Calculated properties

r²SCAN+SOC gives Hg substituting for Al (site 1 of 3) in Y2Au3Al4Sn (space group C222) (1 in 12) a density of electronic states g(E) within roughly 0.4 eV on either side of the Fermi level of 0.329 states/eV per atom.
rVV10 gives InCrS3 (space group Cmc21, orthorhombic) a directional harmonic mean hole mass ⟨1/mh*⟩⁻¹ of 0.637 m_e, an isotropic shear modulus μ (Hill approximation) of 21.51 GPa, a Young's modulus E in the Hill approximation of 56.04 GPa, a largest on-site spin moment of 2.825 μB and a ν (Hill average) of 0.303.
HSE06 predicts that a (1 0 1)-oriented surface of TaIr4Al5 (space group P4/mmm, tetragonal) (8.7 Å film) has a calculated band gap Eg of 0.00 eV.
HSE06 predicts that Ti2Pd5 (space group P-1) has a density of electronic states g(E) within roughly 0.4 eV on either side of the Fermi level of 0.502 states/eV per atom.
HSE06 gives a (11-20)-oriented surface of AuCoS2 (space group P63/mmc, hexagonal) (5.0 Å film) a calculated band gap Eg of 0.64 eV.
PBEsol gives EuCa2Pb4 (space group Immm, orthorhombic) a V/N of 32.2 Å³/atom.
r2SCAN predicts that In-site Sn (site 1 of 2) in Au2In2BiSb (space group P-4m2, tetragonal) (25% Sn) has a density of electronic states g(E) within roughly 0.4 eV on either side of the Fermi level of 0.402 states/eV per atom.
r²SCAN+D3(BJ) gives a (1 0 0)-oriented surface of ZrTiSi4 (space group Pmma, orthorhombic) (7.2 Å film) a surface energy γ of 1.96 J m⁻².
LDA gives the (100) surface of MnFeSn4 (space group I422) (9.7 Å film) (remark: doubtful: it includes the strain energy of another functional's geometry) a surface energy γ of 1.35 J m⁻².
r2SCAN predicts that S-site Sn in stannite Cu2ZnGeS4 (space group I-42m, tetragonal) (1 in 16) has a ΔE_sub of 2.86 eV.
r2SCAN gives Ag2Sn3SiAs6 (space group P1, triclinic) a S-wave velocity of the polycrystalline material of 2.092 km/s and a ΘD (elastic) of 234.6 K.
HSE06 predicts that Ta-site Hf (next to 8 Ta) in Ta7Mo (space group C2/m, monoclinic) (1 in 28) has a ΔE_sub of 0.58 eV.
MACE-MPA-0 (machine-learned potential) predicts that BaSrNH (space group Cm, monoclinic) has a V/N of 22.4 Å³/atom.
SevenNet-0+D3(BJ) (machine-learned potential) predicts that BaYNO (space group Pca21, orthorhombic) (remark: without LO-TO splitting) has a top zone-centre optical mode of 601 1/cm.
LDA predicts that the (10-11) surface of CaSnO3 (space group R-3) (18.2 Å film) has a conduction band minimum below the vacuum level of 3.20 eV.
PBEsol gives a neutral Au vacancy defect in MgPtPdAu (space group Pmmm, orthorhombic) (32-atom cell) a density of electronic states g(E) within roughly 0.4 eV on either side of the Fermi level of 0.601 states/eV per atom.
PBEsol predicts that La-site Sr in La2BiS (space group R-3m, rhombohedral) (1 in 14) has a ΔE_sub of 0.37 eV.
HSE12s predicts that a (110) film of Ca4Al2N (about 8 Å thick (on the ordered crystal's own axes), with Ba for the outermost Ca) has a calculated band gap Eg of 0.00 eV.
PET-OMat-S (machine-learned potential) gives Nb-site Mo (next to 2 Au and 12 Nb) in Nb3Au2 (space group I4/mmm, tetragonal) (1 in 15) a ΔE_sub of 0.17 eV.
r2SCAN gives InGa4Sb5 (space group Imm2, orthorhombic) an E_onset (α = 10 μm⁻¹) of 1.547 eV, a power reflection coefficient at 589 nm of 42.85 %, a RI at 193 nm of 0.809 and a k at 193 nm of 2.295.
rev-vdW-DF2 predicts that neutral antisite In on the W sublattice in Ti4WIn3 (space group P4/mmm, tetragonal) (32-atom cell) has a density of electronic states g(E) within roughly 0.4 eV on either side of the Fermi level of 0.787 states/eV per atom.
B3LYP gives Cu substituting for Ag in SrAgCrSe3 (space group P21/m) (1 in 4) a calculated maximum bandgap in the neighbourhood of the Fermi energy of 1.382 eV, a calculated gap between the highest occupied and lowest unoccupied levels of 1.382 eV, a total spin magnetic moment of the cell of 12 μB and a largest on-site spin moment of 3.112 μB.
r2SCAN predicts that Ge-site Ga in GeSi2O6 (space group C2/c, monoclinic) (1 in 4) has a total spin magnetic moment of the cell of 1 μB and a largest on-site spin moment of 0.149 μB.
r²SCAN+SOC predicts that a neutral Sb vacancy defect (site 1 of 2) in Ca8Sb5Te (space group I-4, tetragonal) (28-atom cell) (remark: doubtful: the average over energy may be far from the value at the Fermi level itself, and can even change the other way) has a density of electronic states g(E) within roughly 0.4 eV on either side of the Fermi level of 0.104 states/eV per atom.
r2SCAN predicts that S-site Se (next to 1 Cd and 3 Mo) in Chevrel phase Mo6CdS8 (1 in 16) has a density of electronic states g(E) within roughly 0.4 eV on either side of the Fermi level of 0.542 states/eV per atom.
HSE06 gives a (1 1 0)-oriented surface of MnCoPtGa (space group F-43m, cubic) (4.2 Å film) a net magnetic moment μ of 1.53 μ_B/atom.
HSE06 gives a neutral Zn vacancy defect in ScPtZn (space group P31m, trigonal) (27-atom cell) a density of electronic states g(E) within roughly 0.4 eV on either side of the Fermi level of 0.522 states/eV per atom.
rMS-RPBEl predicts that a (1 0 0)-oriented surface of HfNbSn (space group I4/mmm, tetragonal) (4.0 Å film) (remark: doubtful: it includes the strain energy of another functional's geometry) has a surface energy γ of 1.91 J m⁻².
HSE06 gives A-type La2O3 an elastic stiffness constant C44 of 62.75 GPa, a ν (Hill average) of 0.348, a longitudinal wave velocity of the polycrystalline aggregate of 5.187 km/s, a S-wave velocity of the polycrystalline material of 2.503 km/s and a ΘD (elastic) of 330.1 K. Experiment gives it a Debye temperature of 433 K.
LDA predicts that KTaO3 (space group Pm-3m, cubic) has a calculated maximum bandgap in the neighbourhood of the Fermi energy of 1.945 eV and a calculated gap between the highest occupied and lowest unoccupied levels of 1.945 eV. In the lab, it shows a band gap of 3.5 eV (perovskite, approximate).
SCAN predicts that CsKH2Br4 (space group I422, tetragonal) has a me* of 0.37 m_e.
LDA predicts that the (100) surface of Hf3Zr2Mn (space group Cmmm) (4.9 Å film) has a calculated band gap Eg of 0.00 eV.